Crystal, Space group, Case, Functional, Remark, Result
monoclinic gallium sesquioxide, -, "H-Zr pair (H_i–Zr_Ga), lowest formation energy configuration for each q", r²SCAN, the pair may not be bound; not checked against measurements, "lowest eigenvalue of the elastic dipole tensor in charge state +2, with the Fermi level at the VBM (positive for lattice expansion) 10.8 eV; elastic dipole tensor, middle principal component, q = +2, EF at VBM, positive if the defect expands the lattice 14.5 eV; highest principal component of the elastic dipole tensor, P_max (charge state +2, Fermi level at the valence band maximum, positive for expansion of the host) 14.5 eV"
a 6-layer stack of BN in Ab Bc Ab Ca Ab Bc stacking, -, "sites lettered from the bottom, anions in capitals", HSE06 on r²SCAN+rVV10 geometries, not checked against measurements, calculated bandgap 5.53 eV
monoclinic hafnium(IV) oxide, -, "W at an interstitial site, total magnetic moment 1 μB for q = +1 and 0 μB for q = 0", DD-r²SCAN, the spin is unsure; such values missed their lab check, "Eem^vert (e⁻ capture, initial q = +1) 0.70 eV; vertical absorption energy for exciting an electron from the defect at charge 0 to the conduction band 2.45 eV"
ordered AlSb0.5As0.5, "P-4m2, no. 115", "Sn on the Al site, ordered alloy", r²SCAN+rVV10 with HSE06 band edges, this method missed its lab check, maximum stable charge state 1 e; minimum stable charge state 0.00 e
hafnium(IV) silicate (HfSiO4), "I41/amd, no. 141", "antisite Si on the Hf sublattice, total magnetic moment 0 μB for q = 0 and 1 μB for q = -1", HISS, such values missed their lab check, "energy released on relaxing charge state 0 from the equilibrium geometry of charge state -1 to its own 2.52 eV; S (q = 0, from the q = -1 geometry) 53; effective phonon energy ħΩ in charge state 0, along the 0/-1 configuration coordinate 44 meV; energy released on relaxing charge state -1 from the equilibrium geometry of charge state 0 to its own 2.21 eV; S (q = -1, from the q = 0 geometry) 86; effective phonon energy ħΩ in charge state -1, along the 0/-1 configuration coordinate 23 meV"
silicon carbodiimide nitride (Si2CN4), "Aea2, no. 41", "Pt on the C site, μ_Pt − μ_Pt(elemental) = 0 eV, μ_C − μ_C(elemental) = 0 eV", r²SCAN with HSE06 band edges, the host itself is unstable; the chemical potentials are unsure; not converged with the cell's size; an unsure finite-size correction; not checked against measurements, formation energy at the VBM for charge state -3 16.88 eV; formation energy at the VBM for charge state -4 22.28 eV
aluminium nitride (AlN), -, "Na on the Al site, q = 0, S = 1, approx. Cs point group", HSE06, -, total spin-up minus spin-down population of the Al atoms 0.00 electrons; total spin-up minus spin-down population of the N atoms 1.95 electrons; total spin-up minus spin-down population of the Na atoms 0.06 electrons
MgO(100) after 0.7 per nm² O-to-2 Cl replacements on the bare surface, -, "recoil ejection of Mg from the surface, kick along the outward normal to Mg, 4 Mg-O and 1 Mg-Cl bonds to the surface, 2.45 Å below the highest atom, 1.41 nm² cell at 0 K", PBEsol on r²SCAN geometries, not checked against measurements, single-point removal energy of neutral Mg with no geometry optimization 9.91 eV
Ru(dmbd)(CO)3(ads) → Ru(CO)3(ads) + dmbd(ads) on Ru(0001) bearing 3.8 NH per square nanometre, -, "1.59 nm² cell, dmbd: 2,3-dimethylbutadiene", rev-vdW-DF2, "this method missed its lab check on clean surfaces' barriers; a ligand is bound by another atom than usual; a lower path may have been missed; only an estimate, as no saddle converged", "forward barrier Ea,fwd, referenced to the adsorbed reactant 1.83 eV"
monoclinic zirconium(IV) oxide, -, "Cr on the Zr site, charge 0, spin 1, about C1 symmetry, nucleus: O with 1 Cr at 2.02 Å and 3 Zr at 2.19 to 2.30 Å, 2.02 Å from the atom with the most spin", HSE06, -, "¹⁷O A_iso 1.83 MHz; axial component of the ¹⁷O hyperfine tensor, (A∥ − A_iso)/2 2.45 MHz; e²qQ/h for ¹⁷O -2.19 MHz; η_EFG 0.45; Voronoi spin population of the atom -0.015 electrons; spin-up minus spin-down s occupation in the atom's PAW sphere -0.001 electrons"
gas-phase oxidative addition Mo(EtCp)2 + CH3CH2I → Mo(C2H5)(EtCp)2I, -, -, PBE0-D3(BJ)//ωB97X-D3(BJ), the same calculation in ωB97M-V missed its lab check on activation energies; backside and radical paths weren't searched, singlet TS enthalpy relative to isolated reactants (T = 298 K) 45.3 kJ/mol
gallium monoarsenide (GaAs), -, "vacancy-As pair (V_Ga–As_Ga), total magnetic moment 1 μB for q = 0 and 0 μB for q = -1", DD-r²SCAN, -, offset ΔQ of the potential energy curve minima for charge states 0 and -1 2.96 amu^½ Å; largest shift in atomic position between the relaxed 0 and -1 charge states 0.20 Å